We ran HSE06 on AlIn5N6 (aluminum indium nitride) (space group R3, rhombohedral) and found that its computed band gap is 1.3 eV.
When BaSeBr (space group Immm) (-3% uniaxial strain along [010]) is calculated with HSE06, the computed band gap is 2.4 eV.